According to r2SCAN, Mo segregated to the (21-31) twin boundary of hcp Ru (substituting for Ru 2.4 Å from the boundary plane, one solute atom per 0.93 nm²) (remark: this method missed its lab check) has an energy of the segregated solute minus that of the solute on a substitutional site in bulk Ru of -0.16 eV. At the r2SCAN level, W at the coincidence boundary between Ru (0001) and 3C-SiC (111) terminated by Si (one solute atom per 0.76 nm², matched at 4:3 surface cells, rotated by 30°, SiC strained by 1.4% and 1.4%) (remark: not checked against measurements; an idealized interface, with no sites tried inside the SiC) shows a segregation energy at the most stable site, relative to a substitutional site in bulk Ru (negative = favorable segregation) of -0.32 eV. According to r2SCAN, Ag at the Ru(0001)/β-Si3N4(0001) coincidence interface (substituting for Ru 0.9 Å from the interface plane, one solute atom per 1.58 nm², matched at 25:3 surface cells, rotated by 30°, Si3N4 strained by 2.6% and 2.6%) (remark: not checked against measurements; an idealized interface, with no sites tried inside the Si3N4) has an energy of the segregated solute minus that of the solute on a substitutional site in bulk Ru of -0.71 eV. According to r2SCAN, Mo segregated to the coincidence interface between Ru(0001) and Ta-terminated TaN(0001) in the WC structure (substituting on the most compressed Ru site, one solute atom per 1.01 nm², matched at 16:13 surface cells, rotated by 13.9°, TaN strained by 2.2% and 2.2%) (remark: not checked against measurements; an idealized interface, with no sites tried inside the TaN) has an energy of the segregated solute minus that of the solute on a substitutional site in bulk Ru of 0.08 eV. At the r2SCAN level, Si at the Ru(0001)/TiN(111) coincidence interface with N-terminated TiN (substituting for Ru 3.0 Å from the interface plane, one solute atom per 1.01 nm², matched at 16:13 surface cells, rotated by 13.9°, TiN strained by 0.3% and 0.3%) (remark: not checked against measurements; an idealized interface, with no sites tried inside the TiN) shows an energy of the segregated solute minus that of the solute on a substitutional site in bulk Ru of -0.08 eV.